First-principles data

At the DFT-PBEsol level, ordered Ge₀.₅Sn₀.₅S₀.₇₅Se₀.₂₅ in Pm shows a Hill shear modulus of 29.77 GPa, an E_Hill of 73.66 GPa, a highest Gamma-point phonon wavenumber of the calculated cell of 231.0 cm-1, an isotropic Poisson ratio (VRH) of 0.237, a polycrystalline longitudinal sound velocity of 4.065 km s⁻¹ and a transverse elastic wave velocity in the polycrystal of 2.385 km s⁻¹.
At the DFT-r2SCAN level, InAu₂AsS₄ in P1 shows a Hill shear modulus of 8.26 GPa, an E_Hill of 21.25 GPa, an isotropic Poisson ratio (VRH) of 0.286, a polycrystalline longitudinal sound velocity of 2.214 km s⁻¹ and a transverse elastic wave velocity in the polycrystal of 1.212 km s⁻¹.
At the PET-OMat-S (machine-learned potential) level, BAl₃P₂Sb₂ in Cm shows a Hill shear modulus of 36.68 GPa, an E_Hill of 93.57 GPa, an isotropic Poisson ratio (VRH) of 0.276, a Vickers hardness (empirical model) of 5.539 GPa, a polycrystalline longitudinal sound velocity of 5.666 km s⁻¹ and a transverse elastic wave velocity in the polycrystal of 3.154 km s⁻¹.
At the SevenNet-0 (machine-learned potential) level, Cu₂CdTiSTe₃ in Cm shows a Hill shear modulus of 10.44 GPa, an E_Hill of 29.00 GPa, an isotropic Poisson ratio (VRH) of 0.389, a polycrystalline longitudinal sound velocity of 3.280 km s⁻¹, a transverse elastic wave velocity in the polycrystal of 1.399 km s⁻¹ and a θD from elastic constants of 156.3 K.
According to DFT-PBEsol, CsYIn2Br3Cl3 in P1 has a Hill shear modulus of 2.42 GPa, an E_Hill of 6.56 GPa, a highest Gamma-point phonon wavenumber of the calculated cell of 241.0 cm-1, a mixing enthalpy with respect to R3 CsYIn₂Cl₆ and R3 CsYIn₂Br₆ of -0.391 meV per atom, an isotropic Poisson ratio (VRH) of 0.356 and a polycrystalline longitudinal sound velocity of 1.719 km s⁻¹.
At the Stillinger-Weber (force field) level, Cd2HgSeTe2 in Imm2 shows a Hill shear modulus of 19.95 GPa, an E_Hill of 52.21 GPa, an isotropic Poisson ratio (VRH) of 0.309, a polycrystalline longitudinal sound velocity of 3.305 km s⁻¹, a transverse elastic wave velocity in the polycrystal of 1.738 km s⁻¹ and a θD from elastic constants of 182.6 K.
According to PET-OMAD-S (machine-learned potential), Y2PdCd in P4/mmm has a Hill shear modulus of 29.07 GPa, an E_Hill of 77.25 GPa, a C11 of 108.8 GPa, a C12 of 59.39 GPa, a C13 of 61.03 GPa and a C33 of 96.76 GPa.
According to PET-OMat-S (machine-learned potential), Sc₅TiW₂Zn₄ in I4mm has a Hill shear modulus of 33.41 GPa, an E_Hill of 88.84 GPa, a highest Gamma-point phonon wavenumber of the calculated cell of 250.0 cm-1, an isotropic Poisson ratio (VRH) of 0.329, a polycrystalline longitudinal sound velocity of 4.400 km s⁻¹ and a transverse elastic wave velocity in the polycrystal of 2.219 km s⁻¹.
At the PET-OMat-S (machine-learned potential) level, ZrSiC2 in P63mc shows a Hill shear modulus of 55.41 GPa, an E_Hill of 149.2 GPa, a C11 of 262.1 GPa, a C12 of 98.94 GPa, a C13 of 122.9 GPa and a C33 of 242.3 GPa.
At the DFT-PBEsol level, RbKAuSb in Ama2 shows a Hill shear modulus of 7.53 GPa, an E_Hill of 19.78 GPa, an isotropic Poisson ratio (VRH) of 0.313, a polycrystalline longitudinal sound velocity of 2.284 km s⁻¹, a transverse elastic wave velocity in the polycrystal of 1.191 km s⁻¹ and a θD from elastic constants of 121.7 K.
At the PET-MAD-S 1.6 (machine-learned potential) level, Nb₃WCN₂ in Imm2 shows a Hill shear modulus of 113.2 GPa, an E_Hill of 298.1 GPa, an isotropic Poisson ratio (VRH) of 0.316, a polycrystalline longitudinal sound velocity of 6.476 km s⁻¹, a transverse elastic wave velocity in the polycrystal of 3.358 km s⁻¹ and a θD from elastic constants of 490.5 K.
According to DFT-PBEsol, ThTeF2 in Pmmn has a Hill shear modulus of 39.85 GPa, an E_Hill of 105.5 GPa, an isotropic Poisson ratio (VRH) of 0.324, a polycrystalline longitudinal sound velocity of 4.192 km s⁻¹ and a transverse elastic wave velocity in the polycrystal of 2.138 km s⁻¹.